Task: estimate the r2SCAN+U result for KMo3O14P2 (#11).
Answer: 44 component of the elastic stiffness tensor in Voigt notation 16.5 GPa, 55 component of the elastic stiffness tensor in Voigt notation 27.9 GPa, 66 component of the elastic stiffness tensor in Voigt notation 8.6 GPa, 15 component of the elastic stiffness tensor in Voigt notation -10.5 GPa, 25 component of the elastic stiffness tensor in Voigt notation -4.6 GPa and 35 component of the elastic stiffness tensor in Voigt notation -30.8 GPa